Computed values

Calculations on a neutral Te atom on Si's site in clean Si(001)-2×1 capped by two atomic layers of Ge (lateral cell area of 2.36 nm²) with r²SCAN+rVV10 yield a d̄(Te–host), third layer, inter-row site of 2.69 Å, a mean bond length ⟨d(Te–host)⟩ for Te at a site in the 6th atomic layer of 2.64 Å and a mean Te–host bond length at a layer-9 site of 2.66 Å.